Computed values

AlWTa₂ (Fm3̄m) / PBEsol (remark: without LO-TO splitting) / highest zone-center phonon: 307 cm-1
CdMgSe₂ (I4̄2d) / PBEsol (remark: without LO-TO splitting) / highest zone-center phonon: 288 cm-1
MoHfGe (Pnma), +1% biaxial (010) strain at constant perpendicular cell length / r2SCAN (remark: without LO-TO splitting) / highest zone-center phonon: 298 cm-1
In₆PAs₄Sb (Pmm2) / GFN1-xTB (tight binding) (remark: without LO-TO splitting) / highest zone-center phonon: 329 cm-1
Mg2Zn3S3Se2 (R3m) / r2SCAN (remark: without LO-TO splitting) / highest zone-center phonon: 400 cm-1
CaAg₂SiTe₄ (I4̄2m) / PBEsol (remark: without LO-TO splitting) / highest zone-center phonon: 344 cm-1
In₂PSb (R3m), same cell size and shape as In₂AsSb / PBEsol (remark: without LO-TO splitting) / highest zone-center phonon: 288 cm-1
Ba2LaTaO6 (R-3), +1.6% uniaxial strain along [1-100] / HSE06 (remark: without LO-TO splitting) / highest zone-center phonon: 788 cm-1